{"compound": "tetragonal GaPtLaN", "space_group": "#129", "system": "neutral platinum monovacancy, 32-atom cell, from the pure elements", "method": "OFR2", "remark": "doubtful: it includes the strain energy of another functional's geometry", "E_form [eV]": 2.33}